Computed values

Within r2SCAN+SOC, a neutral Pd vacancy (next to 2 Au, 6 Pd and 4 Zn) in monoclinic Pd5Au2Zn2 in C2/m, no. 12 (36-atom cell) is found to have an electronic density of states near the Fermi level (within about 0.4 eV) of 0.444 states/eV per atom. Within DFT (r2SCAN), tetragonal SrMnGe(100) in P4/nmm, no. 129 (4.0 Å film) is found to have a net magnetic moment μ of 1.14 μB/atom. trigonal Ta5CdSe12 in P31m, no. 157 (far pair) was studied in rev-vdW-DF2, where its electronic density of states near the Fermi level (within about 0.4 eV) equals 0.515 states/eV per atom. Within hybrid DFT (HSE06), tetragonal MgRhZn(001) in I4/mmm, no. 139 (13.6 Å film) (remark: doubtful: it includes the strain energy of another functional's geometry) is found to have a specific surface energy of 0.77 J/m2. Within MVS, a Cu substitutional on Ti in TiO2-II (25% Cu) is found to have a total spin magnetic moment of the cell of 3 μ_B and a largest on-site spin moment of 1.011 μ_B. Within SevenNet-0 (machine-learned potential), tetragonal Al2SiTe in I-42d, no. 122 is found to have an isotropic shear modulus μ (Hill approximation) of 15.27 GPa, a Hill-averaged Young's modulus of 41.45 GPa, a stiffness matrix element C11 of 69.50 GPa, a stiffness matrix element C12 of 45.14 GPa, a stiffness matrix element C13 of 40.74 GPa and a stiffness matrix element C33 of 51.97 GPa. The (101) surface of Nb4ZnSi in P4/mcc (3.9 Å film) was studied in hybrid DFT (HSE06), where its calculated VBM–CBM gap equals 0.00 eV. Within PET-OMat-S (machine-learned potential), tetragonal Pb5MgTeSe3S2 in I4mm, no. 107 (remark: doubtful: the cell and its end members may not have kept one structure) is found to have a formation energy referenced to the P4/mmm phases of Pb5MgSe3S3 and Pb5MgTe3Se3 of 8.859 meV/atom. orthorhombic Sc7Rh2Se2 in Imm2, no. 44 was studied in DFT (PBEsol), where its formation enthalpy equals -1.02 eV per atom. Within DFT (r2SCAN), tetragonal TiHfCN in P4/mmm, no. 123 is found to have a V/N of 11.0 Å³/atom. A neutral Rh vacancy in tetragonal NbRhCo2 in P4/mmm, no. 123 (32-atom cell) was studied in r2SCAN+SOC, where its electronic density of states near the Fermi level (within about 0.4 eV) equals 0.860 states/eV per atom. Within DFT (r2SCAN), a neutral Si antisite on the Pd site (site 3 of 3) in monoclinic Pd3NiSi4 in Pm, no. 6 (32-atom cell) is found to have an electronic density of states near the Fermi level (within about 0.4 eV) of 0.288 states/eV per atom.